First-principles data

- Au1 Cu2 Y3 in P4/mmm, #123: DFT-r2SCAN CIELAB lightness 69, a* 9, colour coordinate b* 12, CIE 1976 a,b chroma 15
- Ba2 N1 P2 Ru2 in C2/m, #12: DFT-r2SCAN occupation n_5p per Ba atom 6.0, barium 5p band centre (filled states only, Fermi level at zero) -13.72 eV, occupation n_4d per Ru atom 7.2, ruthenium 4d band centre (filled states only, Fermi level at zero) -3.31 eV, occupation n_3p per P atom 3.8, phosphorus 3p band centre (filled states only, Fermi level at zero) -3.93 eV